Simulation summary

Calculations on a (101)-oriented surface of Mg3Au2In [P4/mmm, #123] (9.4 Å slab) with r2SCAN+D3(BJ)-ATM yield a work function of 3.89 eV. With PBEsol, we obtain for a (010)-oriented surface of Hf2TiN [Immm, #71] (8.1 Å slab) a work function of 3.48 eV.